Computed values

crystal, space group, case, theory, remark, result
amorphous InGaZnO4 (cooled at 3 K/ps), -, "Zn atom (bonded to 4 O; 3.82 Å from the defect) (the higher in coupling of 2 such) at an O vacancy holding two H (charge 0; as two H on metals; the missing O was bonded to 2 In, 1 Ga and 1 Zn; nearest metals Ga at 1.7 Å, Zn at 2.0 Å, In at 2.2 Å, In at 2.6 Å and Zn at 3.3 Å)", r2SCAN, such values missed their lab check; a learned potential made the glass, quadrupole coupling C_Q of ⁶⁷Zn 26.6 MHz; field-gradient asymmetry η 0.46
tungsten disilicide, I4/mmm, "unsupported nanowire of diameter 1.06 nm with its axis along [100], made, 21 atoms/cell, cell formula W7Si14, 300 K, I ∥ wire axis", PBEsol + non-self-consistent spin-orbit coupling on rescaled r2SCAN geometries, "not checked against measurements; functionals differ widely on its moments; its moments gain little, and may vanish with more k-points", ballistic conductance 5.20 G₀; ballistic conductance per cross-sectional area 0.460 ×10¹⁵ S/m²; ratio to the bulk's ballistic conductance per area 3.51; ratio to the bulk's conductivity (at the same constant relaxation time) 1.44
C2 adsorbed on Mo(110), -, -, r2SCAN+rVV10//rev-vdW-DF2, the same calculation in rev-vdW-DF2 missed its lab check, formation energy (against CH4(g) and H2(g)) 1.78 eV
amorphous SiO2 with 4.1 OH per nm², -, "reaction O-H* + Mo(cht)(CO)3 → O-Mo(CO)3(cht·H)* (Mo(cht)(CO)3 = tricarbonyl(cycloheptatriene)molybdenum) at a full inhibitor layer of trimethoxy(propyl)silane (bound by Si(nPr)(OMe)3 + H* → SiC5H13O2* + CH4O; 2.8 per nm²), less one molecule per cell,, 1.45 nm² cell", HSE06-D3(BJ)//r2SCAN+rVV10, not checked against measurements; an unconfirmed saddle; one patch of a glass that a learned potential made; the slab has a lower form, "transition-state energy (relative to the separated reactants) 0.63 eV; activation barrier (from the adsorbed state) 1.63 eV; shift of the transition-state energy by the inhibitor (inhibited less uninhibited surface, each at its best site) 0.65 eV"
β-Si3N4(0001) with 6.0 NH2 and 6.0 NH per nm², -, "band of the rock of CH3 bonded to Si (2 modes per cell) at the reacting site after the step N-H* + SiMe2(NMe2)2 → N-SiMe(NMe2)2* + CH4, 1.5 nm² cell", rev-vdW-DF2, not checked against measurements; the product may have lower forms, "infrared intensity (per cell, field normal to the surface) 13 km/mol"
decomposition of adsorbed Ru(PF3)5 to adsorbed Ru(PF3)4 and adsorbed PF3 on Ru(0001) with 2.5 preadsorbed I atoms per nm², -, A = 1.59 nm², optB88-vdW//rev-vdW-DF2, the same calculation in rev-vdW-DF2 missed its lab check on clean surfaces' barriers; the layer has a lower arrangement that the search missed; the search may have missed a lower arrangement of the layer; the saddle is mainly another motion than the bond's breaking; a reactant or product has no intact minimum; further bonds break past the saddle, activation barrier from the adsorbed reactant 0.50 eV; energy of the transition state relative to the gas-phase reactant -0.47 eV
YF3 (010) surface, -, "reaction Y* + 3 F* + 3 HCl(g) → Y vacancy + YCl3(g) + 3 HF(g) at a top Y atom (originally bonded to 8 F), cell area 1.66 nm²", RPBE//r2SCAN+rVV10, r2SCAN+rVV10 missed its lab check on which materials etch, overall reaction energy per atom removed 3.78 eV
5-layer WS2 slab with the stacking sequence AbA-CaC-AbA-CaC-AbA, -, "stacking sequence read from the bottom up, capital letters denote anions", optB86b-vdW, not checked against measurements, spacing between the facing atomic planes of layers 1 and 2 (from the bottom) 3.069 Å; spacing between the facing atomic planes of layers 2 and 3 (from the bottom) 3.067 Å; spacing between the facing atomic planes of layers 3 and 4 (from the bottom) 3.067 Å; spacing between the facing atomic planes of layers 4 and 5 (from the bottom) 3.069 Å
amorphous SiBCN with 8% H (modelled as Si28B24N54C8H10), -, "reaction B-N + HF → B-F + H-N of one molecule with one B-N bond, at one 1.44 Å bond picked for a low transition state, with the attacked B bonded to 3 N, and the leaving N to 1 H, 1 B and 1 Si at angles of 116° and 118° to the bond", rev-vdW-DF2 on r2SCAN+rVV10 geometries, the same calculation in r2SCAN+rVV10 missed its lab check on reaction energies; the glass is a bond-switching model; this glass's gap and easiest reactions may be those of defects; the attacked bond doesn't fully break, "reaction energy (from the free gas and the empty glass, negative if favourable) -1.03 eV"
cyclo[CH2CH2CH2CH2CH2] adsorbed on Rh(211), -, -, rev-vdW-DF2, -, longest C-C bond length within the adsorbate 1.54 Å
unsupported (101) nanosheet comprising 8 cationic layers of orthorhombic Pca21-ZrO2, -, "polar axis ∥ c, double-sided H2O adsorption at 5 per 37 Å² per face", r2SCAN+rVV10, not checked against measurements, energy of the crystal that it was cut from relative to the bulk monoclinic (P21/c) phase 34.8 meV per cation
amorphous Al2O3 with 7.2 OH per nm², -, "MoCl5 adsorbed on a full inhibitor layer of iodoethane (bound by EtI + H* → C2H5* + HI; 4.5 per nm²), 1.11 nm² cell", transition-state theory on rev-vdW-DF2//r2SCAN+rVV10, not checked against measurements; one patch of a glass that a learned potential made; the slab has a lower form; with estimated vibrations, Arrhenius activation energy of molecular desorption (400 °C) 1.00 eV; log10 of the rate constant of molecular desorption in s⁻¹ (250 °C) 9.8; log10 of the rate constant of molecular desorption in s⁻¹ (400 °C) 12.0
diamond cubic silicon, Fd-3m, "C–N defect pair (C_Si–N_Si), charge 0, spin 1/2, about C3v symmetry, nucleus: C with 3 Si at 1.90 Å, part of the defect and with the most spin", PBEsol on HSE06 geometries, "sensitive to the k-mesh; rough, as it's sensitive to the k-mesh", isotropic ¹³C hyperfine coupling a 19.9 MHz; axial ¹³C hyperfine coupling b (A∥ = a + 2b) 14.7 MHz
monoclinic hafnium oxide, P21/c, "N in an interstitial position (N_i), most favourable atomic arrangement for each defect charge", DD-r2SCAN, not checked against measurements, "relaxation volume (charge +3, Fermi level at the valence band top) 6.1 Å³; relaxation volume (charge +3, Fermi level at the conduction band bottom) 9.8 Å³; slope of the formation energy with tensile biaxial strain in the (001) plane (charge +3, Fermi level at the valence band top) -121 meV/%; slope of the formation energy with tensile strain under uniaxial stress along [100] (charge +3, Fermi level at the valence band top) 44 meV/%"
gas-phase reaction SnMe3(NEt2) → SnMe2(NEt2) + Me, -, -, CCSD(T)//PBE0-D3(BJ), -, bond dissociation enthalpy at 298 K 281.0 kJ/mol
gadolinium-doped wurtzite Al0.83Sc0.17N (2.08% of cation sites), -, "zero stress, one Al39Sc8GdN48 special quasirandom structure (SQS)", r2SCAN+rVV10, -, mean Bader charge of Al 2.50 e; mean Bader charge of Gd 1.84 e; mean Bader charge of Sc 1.88 e; mean Bader charge of N -2.38 e
SiClF3/TaSi2(10-12) (Si-terminated), -, -, detailed balance with unit sticking on r2SCAN+rVV10//rev-vdW-DF2, the same calculation in rev-vdW-DF2 missed its lab check on binding energies, log10 of the desorption rate constant in s⁻¹ (200 °C) 12.9; log10 of the desorption rate constant in s⁻¹ (300 °C) 13.3; log10 of the desorption rate constant in s⁻¹ (400 °C) 13.5
amorphous In-Ga-Zn oxide (In:Ga:Zn = 1:1:2), -, "Zn atom (bonded to 5 O at 2.06 to 2.15 Å), defect-free, quenched sample 3", r2SCAN with semicore states, such values missed their lab check; a learned potential made the glass, quadrupole coupling C_Q of ⁶⁷Zn 12.4 MHz
wurtzite gallium nitride, -, "antisite N on the Ga sublattice (N_Ga), net magnetization 1 μB (q = +3), 0 μB (q = +2)", DD-r2SCAN, -, mass-weighted displacement ΔQ between the charge states (+3/+2) 1.92 amu^½ Å; largest displacement of an atom between the charge states (+3/+2) 0.16 Å
pristine Si0.5Ge0.5(100) in the p(2×2) asymmetric-dimer configuration, -, "recoil ejection of Si from the surface, kick 50° from the outward normal at a random open azimuth to the Si atom, which has 3 Si-Ge bonds to the surface and lies 0.88 Å below the highest atom, 1.22 nm² cell at 0 K", r2SCAN, -, mean length of its Si-Ge bonds to the surface (before the kick) 2.39 Å
CH3CHCH2* dissociation to CH3CHCH* + H* on the CoSi(100) surface exposing both Co and Si, -, -, harmonic transition-state theory on rev-vdW-DF2, this method missed its lab check on barriers, "log10 of the forward rate constant in s⁻¹ (200 °C) 3.2; log10 of the forward rate constant in s⁻¹ (300 °C) 4.8; log10 of the forward rate constant in s⁻¹ (400 °C) 6.0; log10 of the backward rate constant in s⁻¹ (300 °C, per site at unit coverages) 5.2; log10 of the reaction probability per collision from the gas (300 °C) -1.5"
lanthanum nickel carbide, Amm2, cell setting with a < b < c, RPBE + Boltzmann transport with electron-phonon scattering, the same calculation in r2SCAN missed its lab check on Hall coefficients for a constant mean free path; so anisotropic that a polycrystal's value can lie far from the mean, ordinary weak-field Hall coefficient at 295 K (negative if electron-like) (field along a) 11.5 ×10⁻¹⁰ m³/C; ordinary weak-field Hall coefficient at 295 K (negative if electron-like) (field along b) -0.522 ×10⁻¹⁰ m³/C; ordinary weak-field Hall coefficient at 295 K (negative if electron-like) (field along c) -0.063 ×10⁻¹⁰ m³/C; ordinary weak-field Hall coefficient at 295 K (negative if electron-like) (averaged over directions) 3.63 ×10⁻¹⁰ m³/C; phonon-limited Hall mobility at 295 K (from the means over directions) 3.8 cm²/(V s)
Al(CH3)* on Al/Rh-terminated RhAl(110), -, A = 1.01 nm², r2SCAN+rVV10//rev-vdW-DF2, not checked against measurements; at best metastable in rev-vdW-DF2, "mean formation energy per adsorbate (9.9 per nm², against Al(s), CH4(g) and H2(g)) -0.29 eV"
gaseous Y(SiH3)Cl2⁺, -, "doublet, cation of: dichloro(silyl)yttrium", ωB97X-D3(BJ), -, Y-Si distance 3.485 Å; Y-Cl distance (center to ligand) 2.356 Å; Cl-Y-Cl angle 116 degrees; smallest Cl-Y-Si angle 92 degrees; largest Cl-Y-Si angle 93 degrees
F_O in amorphous In-Ga-Zn-O (In:Ga:Zn = 4:1:1), -, "charge -1, as a fluoride ion, with two electrons trapped near it, with F bonded to Zn at 2.08 Å, Ga at 2.18 Å, In at 2.36 Å, In at 2.46 Å", r2SCAN, a learned potential made the glass; in a larger cell the conduction band may take its electrons, "highest harmonic wavenumber of the defect's atoms, with the host held 295 cm-1; Bader charge of that F -0.82 e"
the bcc Mo(110) / about 7 Å of melt-quenched MoO2 / hcp Ru(0001) junction, -, "the lowest in energy of 3 small samples, listed from the bottom up, matched at 14:15 surface cells, strained by up to 1.4%, each crystal's close-packed rows turned from the last one's by 11°", LDA + Landauer transport, the same calculation in r2SCAN missed its lab check on sharp joins of pure metals; a learned potential made the glass; the film has reacted with the leads; its magnetic state is unsure, specific resistance of one spin channel alone (spin up) 9.31 fΩ m²; specific resistance of one spin channel alone (spin down) 9.31 fΩ m²
non-crystalline In–Ga–Zn oxide with [In]:[Ga]:[Zn] = 3:1:2, -, "O atom (bonded to 3 Ga; 2.92 Å from the defect) at an O vacancy holding two H (charge +2; as one H on metal and a hydroxyl; the missing O was bonded to 2 In and 1 Ga; nearest metals Ga at 1.8 Å, In at 2.2 Å, In at 2.4 Å, Ga at 3.4 Å and Zn at 3.5 Å)", r2SCAN, such values missed their lab check; a learned potential made the glass, quadrupole coupling C_Q of ¹⁷O 6.14 MHz; field-gradient asymmetry η 0.28
gaseous RuF(CO)⁺, -, cation of: carbonylfluororuthenium, ωB97M-V//ωB97X-D3(BJ), a ground state's spin is unsure, ground-state spin multiplicity 3
SnPd, Pnma, "relaxed using the r2SCAN functional, b the shortest axis and c the longest", HSE06, -, mean Fermi velocity 11.0 ×10⁵ m/s
Al on Ga's site with added F near the interface of amorphous Al2O3 on amorphous InGaZnO4, -, 6.3 Å into the amorphous InGaZnO4 from interface 1, r2SCAN, one site in one model; includes a wider rearrangement of the stack; not checked against measurements, binding energy (positive if bound) relative to interstitial F 6.3 Å into the amorphous InGaZnO4 (Fermi level at the CBM of amorphous InGaZnO4) -0.57 eV
"one magnesium atom on an unsupported hexagonal BN monolayer with a 21.8° tilt boundary of five- and seven-membered rings, with B-B bonds", -, "deposited from above, final relaxed position", r2SCAN+rVV10, -, Bader charge of Mg 0.26 e; Hirshfeld moment of Mg 0.00 μB; net spin moment 0 μB; shortest Mg-B distance 2.92 Å
ionizing electron–W(NH2)3 collision producing W(NH2)2 + NH2⁺ + 2e in the gas phase, -, -, B2GP-PLYP-D3(BJ)//ωB97X-D3(BJ), not checked against measurements; a ground state's spin is unsure, thermochemical threshold energy at 0 K 15.28 eV